Calculated properties

r2SCAN+rVV10 run on clean Co(0001) surface, aniline adsorbed, slab cell with a surface area of 0.84 nm² finished: Δμ per cell on adsorption (positive for positive end outward) = 0.87 e Å, ΔWF upon adsorption = -1.87 eV, zero-point correction to the adsorption energy, ΔE_ZPE = -0.05 eV, harmonic ΔS of adsorption at 250 °C and 1 bar = -203 J/(mol K)
RPBE ΔSCF on r2SCAN+rVV10 geometries run on clean W(110) surface, surface W atom (bonded to 10 W, and to 2 C and Hf of the adsorbate; 0.1 Å above the adsorbate-free surface's top heavy atom) beside reacted HfCp2Me2 (split into C10H10Hf (on W) and 2 × CH3 (on W)), coverage = 0.88/nm2 (remark: its lab check passed, but had no case like this; other products may be lower) finished: binding energy E_b of the tungsten 4f7/2 level with respect to the Fermi energy after calibration to one experimental line = 31.31 eV, ΔBE(W 4f7/2) vs. the substrate peak = -0.08 eV
optB88-vdW//rev-vdW-DF2 run on reaction NH₂* + O* → NH* + OH* on the Rh(211) surface (remark: the same calculation in rev-vdW-DF2 missed its lab check) finished: E_TS − E_IS, with the reactants adsorbed separately as the initial state = 1.15 eV
DFT-HSE06 run on monoclinic ZrO2 (P21/c), S on O's site, on the O site with 3 Zr neighbours at a mean 2.09 Å, net spin 1 μB at charge +1 and 0 μB at charge 0 (remark: it has rearranged away from the named sites; one charge is never the lowest (negative U); the host also self-traps holes; such energies were too low in their lab check) finished: vertical luminescence energy for valence-band hole capture, initial defect charge 0 = 0.57 eV, optical ionization energy (vertical) for hole detrapping from charge +1 = 3.05 eV
HSE06-D3(BJ)//r2SCAN+rVV10 run on a-HfF₄, reaction Hf* + 4 F* + 4 Hacac(g) → Hf vacancy + Hf(acac)4(g) + 4 HF(g) at a top Hf atom (originally bonded to 6 F), A = 1.39 nm² per surface cell (remark: r2SCAN+rVV10 missed its lab check on which materials etch; one site of one small amorphous model) finished: overall reaction energy per removed atom = 2.78 eV
scalar-relativistic Hartree-Fock run on system of two uncharged W atoms in free space, lowest electronic state found, relative to the separated-atom limit (remark: not checked against measurements) finished: interaction energy at a separation of 1 Å = 268.8 eV
RPBE at r2SCAN's lattice run on MgO (Fm-3m), B on Mg's site next to interstitial H, charge +2, Cs symmetry, local vibrational mode: the 3rd highest of 7 (remark: its lab check passed, but had no case like this) finished: wave number within the harmonic approximation = 1133 cm⁻¹
DFT-r2SCAN run on a-In₂O₃, O atom (bonded to 4 In; to 3 In without the defect; 2.83 Å from the defect) at an O vacancy holding one H (charge -1; as H on metal; the missing O was bonded to 3 In; nearest metals In at 2.1 Å, In at 2.4 Å, In at 2.5 Å, In at 3.2 Å and In at 3.6 Å) (remark: not checked against measurements; a learned potential made the glass; it may ionize in a larger cell; metals trap two of the electrons, and in HSE06 such forms are almost never as stable as charge +1; includes a lasting rearrangement of the glass; without the cell's charged background, about 0.2 eV higher per unit of positive charge; with the core hole its sign may differ) finished: ΔE_B(O 1s, initial state) with respect to the pristine-film O average = 0.11 eV, O 1s BE shift (initial state only, same atom, defective minus pristine) = 0.66 eV
B3LYP-D4/C-PCM with 12 explicit outer waters run on [Y(OH)₄(H₂O)₂]− in water, singlet with an octahedral ligand arrangement finished: Y–O(H) bond length (avg.) = 2.251 Å, average yttrium–water bond length = 2.458 Å, avg. no. of H-bonds donated to outer H₂O = 6, average number of hydrogen bonds accepted from outer-sphere water molecules = 8
optB88-vdW//rev-vdW-DF2 run on dissociation of adsorbed CH₃CH₂CH₂CH into adsorbed CH₃CH₂CH₂C and H on the Al/Rh-terminated RhAl(110) surface (remark: the same calculation in rev-vdW-DF2 missed its lab check) finished: reaction barrier measured from the adsorbed reactant = 0.61 eV
ωB97M-V//PBE0-D3(BJ) run on gas-phase reaction Cd(OMe)2 → CdH(OMe) + HCHO (remark: not checked against measurements) finished: ΔH_rxn at 298 K = 62.0 kJ/mol, reaction free energy at 298 K and 1 bar = 18 kJ/mol, reaction free energy at 500 K and 1 bar = -13 kJ/mol, reaction free energy at 700 K and 1 bar = -45 kJ/mol
r2SCAN+rVV10 run on NF₃ adsorbed on hydroxylated hexagonal La₂O₃(0001) with 10.0 OH per nm², non-dissociative adsorption, θ = 0.83 nm⁻² (remark: one of several forms of this termination; the surface is metastable, as it has a lower form; at best metastable, as a reacted form is lower in r2SCAN+rVV10) finished: deformation energy of the substrate = 0.01 eV, ΔE_def of the adsorbate = 0.00 eV, interaction energy of the deformed adsorbate and surface = -0.35 eV, nonlocal dispersion component of E_ads = -0.21 eV, change in zero-point energy upon adsorption = 0.02 eV, highest harmonic vibrational frequency of the adsorbate = 1033 cm⁻¹
HSE06-D3(BJ)//r2SCAN+rVV10 run on dimerized Si(100)-(2×1) surface saturated with one H atom per dimer atom, bis(2,4-dimethylpentadienyl)ruthenium adsorbed, slab cell with a surface area of 1.18 nm² (remark: not checked against measurements; crowded by its periodic images) finished: adsorption energy for molecular (undissociated) adsorption, negative if favorable = -0.72 eV
rev-vdW-DF2 run on reaction CH₃C(O)O* + O* → CH₂C(O)O* + OH* on the Mo(110) surface finished: C-H bond length in the transition state (breaking bond) = 1.60 Å, forming H-O bond distance at the TS = 1.12 Å, absolute value of the transition-state imaginary frequency, frozen slab = 649 cm⁻¹, q_ads(TS), net Bader charge = -1.89 e, zero-point energy correction to the forward activation energy = -0.11 eV
r2SCAN + dilute-defect thermodynamics run on Al₅W (P6₃22), Al vacancy (VAl), 2d Wyckoff site of Al (remark: not checked against measurements) finished: effective defect formation energy in the stoichiometric compound at low temperature = 1.95 eV
DFT-r2SCAN run on zinc-blende indium(III) arsenide, Zn-on-In substitution (ZnIn), defect charge of -1 (remark: the host's gap nearly or wholly closes in this functional) finished: onsite force constant Φ_ii of the zinc atom along any direction = 5.4 eV/Å²
PBEsol ΔSCF on r2SCAN+rVV10 geometries run on bare (001) surface of C54-TiSi₂, C atom (in C4H10Ga; bonded to 3 H and C; one of 2 alike) of reacted GaEt3 (split into C4H10Ga (on Si and Ti) and C2H5 (on Si and Ti)), coverage = 0.64/nm2 (remark: its lab check passed, but had no case like this; the thin slab distorts; the surface is metastable, as it has a lower form; other products may be lower) finished: binding energy E_b of the carbon 1s level with respect to the Fermi energy after calibration to one experimental line = 285.24 eV
r2SCAN-D4//ωB97X-D3(BJ) run on gas-phase dissociative electron attachment e⁻ + CMe4 → CH2tBu + H⁻, parent molecule: neopentane (remark: not checked against measurements) finished: thermodynamic threshold energy at 0 K = 3.44 eV
B2GP-PLYP-D3(BJ)//ωB97X-D3(BJ) run on gaseous MgFCl, name: chlorofluoromagnesium finished: IE_v = 11.81 eV
PBEsol on HSE06 geometries run on amorphous Al2O3 on amorphous InGaZnO4, Ga vacancy with added 2 H (charge -1; 2.0 Å into the amorphous InGaZnO4 from the interface; nearest its centre are H at 1.0 Å, H at 1.1 Å and O at 1.6 Å) in a stack (remark: atoms' shifts narrowly missed their lab check; one small model of the interface; includes a wider rearrangement of the stack; a lower structure may be missing) finished: defect-induced initial-state O 1s core-level shift for one atom 3.3 Å from the defect center = -0.20 eV, defect-induced initial-state Zn 2p core-level shift for one atom 3.4 Å from the defect center = -0.24 eV, defect-induced ΔE_B(O 1s) (initial state, one atom 3.4 Å from the defect center, lower of 2 distinct values there) = -0.45 eV, defect-induced O 1s XPS binding energy shift in the initial-state approximation for the one atom of the higher-valued of 2 types located 3.4 Å from the center of the defect = -0.27 eV, defect-induced initial-state Zn 2p core-level shift for one atom 3.6 Å from the defect center = 0.01 eV, defect-induced initial-state In 3d core-level shift for one atom 3.6 Å from the defect center = -0.43 eV
RPBE + defect scattering theory run on cobalt monosilicide (P2₁3), H interstitial (Hᵢ) (remark: not checked against measurements; only the initial slope, as a whole at.% may add far less; may not be converged with the cell's size) finished: Δρ_0/c in the dilute limit = 42.0 μΩ cm per at.%
r2SCAN on r2SCAN+rVV10 geometries run on hydroxylated (-111) face of monoclinic-phase HfO₂ bearing 2.3 terminal and 2.3 bridging OH groups per square nanometer, C atom (in C9H21O3Ti; bonded to H, O and 2 C; one of 3 alike) of the adsorbed product of the step O-H* + Ti(OiPr)4 → O-Ti(OiPr)3* + iPrOH, coverage = 0.76/nm2 (remark: the product may have lower forms) finished: ground-state q_Bader(C) = 0.49 e, Bader charge of C with the core hole (hole charge included) = -0.59 e, Bader electrons gained by the adsorbate upon core-hole creation (overestimates the charge transfer) = 0.16, spread of the C 1s initial-state shifts across like atoms (highest minus lowest) = 0.32 eV
harmonic transition-state theory on RPBE//rev-vdW-DF2 run on dissociation of adsorbed SiH₂Cl₂ into adsorbed SiHCl₂ and H on the Ni/Si-terminated NiSi(111) surface finished: base-10 logarithm of the per-site reverse rate constant in s⁻¹ at 300 °C and unit coverages = -0.6, log10 of the reaction probability per incident gas molecule at 300 °C = -8.6
RPBE-D3//r2SCAN+rVV10 run on pyridine adsorbed on amorphous Al2O3 with 7.2 OH per nm², non-dissociative adsorption, θ = 0.90 nm⁻² (remark: not checked against measurements; one small patch, and a learned potential made the glass; the surface is metastable, as it has a lower form) finished: adsorbate binding energy E_b (more negative = stronger binding) = -1.35 eV